formula & method & remark & E_m of the Au vacancy along [001] [eV] & activation energy for Au self-interstitial migration along [001] [eV] & activation energy for Au self-interstitial migration along [1-30] [eV] \\
\hline
Σ5 (310)[001] STGB self-diffusion in fcc Au & r²SCAN & this method missed its lab check & 0.26 & 0.25 & 0.25 \\